Simulation summary

| crystal | space group | case | theory | remark | result |
|---|---|---|---|---|---|
| (100) TlPaO₃ surface | Pm-3m | differently terminated | r²SCAN | may be polar | γ_surf 1.3 J/m2 |
| Ce-doped {Ca₈Y₄}[Hf₈](Al₁₂)O₄₈ | - | - | VASP (LDA) | - | host lattice constant 12.299 Å; luminescence energy 2.804 eV; phonon broadening at 300 K 221 meV |